Computed values

gas-phase reaction Ru(C6H6) + Si(OH)4 → RuH(OSi(OH)3)(C6H6), second reactant: a molecular model of a silanol, in a model with no Si-H; surface modeled: silica
functional: ωB97M-V//ωB97X-D3(BJ) (ωB97X-V for some structures)
remark: not checked against measurements
Gibbs free energy change for the reaction at 100 °C and 1 bar: -94.9 kJ mol⁻¹
Gibbs free energy change for the reaction at 200 °C and 1 bar: -76.2 kJ mol⁻¹
Gibbs free energy change for the reaction at 300 °C and 1 bar: -57.3 kJ mol⁻¹
Gibbs free energy change for the reaction at 400 °C and 1 bar: -38.5 kJ mol⁻¹